crystal, space group, case, functional, remark, result, observed
NaMg4LaBi4, "P2/m, monoclinic", -, LDA, -, formation energy -0.51 eV per atom, -
HfGeO4, "Cmmm, orthorhombic", "(100)-oriented surface, 6.5 Å thin film", LDA, -, ionisation energy 8.37 eV, -
AcCl3, "P63/m, hexagonal", -, r2SCAN, -, lattice parameter a 7.710 Å; length of lattice vector c 4.567 Å, "a = 7.63, c = 4.56 Å (Y(OH)3 type)"
SiSn, P63mc, "(10-10) surface, 3.7 Å film, hydrogen-capped", HSE06@PBE, -, ionisation energy 5.30 eV, -
FeB4, "Pnnm, orthorhombic", "(010)-oriented surface, 5.3 Å thin film", PBEsol, -, E_surf 4.05 J/m², -
TiSnSe4, "Imma, orthorhombic", -, PBE, doubtful: it includes the strain energy of another functional's geometry, formation energy -0.67 eV per atom, -
TaW, -, "(100) film, thickness: approx. 8 Å", LDA, -, work function φ 3.56 eV, -
Pb6S5Se, "C2/m, monoclinic", -, RPBE, doubtful: it includes the strain energy of another functional's geometry, formation energy -0.46 eV per atom, -
CdI2-type FeBr2, -, "sheet, 2-layer", LDA, -, work function φ 5.14 eV, -
PtCu2, "P-3m1, trigonal", "(11-20)-oriented surface, 5.4 Å thin film", MACE-MPA-0 (machine-learned potential), -, E_surf 1.69 J/m², -
Ge5Si, "Cm, monoclinic", biaxially strained by +1% in the (001) plane, PBEsol, -, lattice parameter a 6.894 Å; b lattice parameter 12.09 Å; length of lattice vector c 4.036 Å, -
KO3Cl, "Pnma, orthorhombic", "(100)-oriented surface, 20.7 Å thin film", PBEsol, doubtful: it includes the strain energy of another functional's geometry, E_surf 0.09 J/m², -